Formula & Space group & System & Theory & Remark & Result \\
\hline
orthorhombic vanadium molybdenum phosphide VMoP2 & Pmm2 & superlattice with a 1 + 1 repeat & r2SCAN+rVV10 & - & N(E) within ~0.4 eV of EF 0.493 states/eV per atom; free-carrier plasma energy averaged over all directions 4.080 eV; directionally averaged resistivity–mean free path product 12.68 10⁻¹⁶ Ω m² \\
tetragonal TaCu2Al intermetallic & P4/mmm & - & PET-OMat-S (machine-learned potential) & - & enthalpy of formation -0.1 eV per atom \\
cubic tungsten dinitride & Fd-3m & - & DFT-LDA & - & lowest optical-branch frequency at the BZ center (negative for an imaginary mode) 75.62 cm-1 \\
tetragonal Mn2BaNAs & I4mm & - & GGA-PBEsol & - & cell volume per atom 16 Å³ per atom \\
CaNiLiGa & R3m & - & r²SCAN & - & lowest optical-branch frequency at the BZ center (negative for an imaginary mode) 128.5 cm-1 \\
orthorhombic HfNb5 intermetallic & Cmmm & - & mBEEF & - & cell volume per atom 18 Å³ per atom \\
HfNi2Cu3 & Cmmm & - & vdW-DF2 & - & cell volume per atom 14 Å³ per atom \\
Zr4Sc2C3 & C2/m & - & HSE & - & cell volume per atom 17 Å³ per atom \\
Li2PdF3Br & Amm2 & - & OFR2 & - & enthalpy of formation -1.8 eV per atom \\
hexagonal boron trichloride & P6_3/m & at 3 GPa & vdW-DF3-opt2 & without LO-TO splitting & ω_max(Γ) 910 cm-1 \\
tetragonal Mg5S4Te & I-4m2 & - & PBEsol+D3 & - & cell volume per atom 24 Å³ per atom \\
orthorhombic Ti2TaSn intermetallic & Ama2 & - & HSE & - & calculated VBM–CBM gap 0.0 eV \\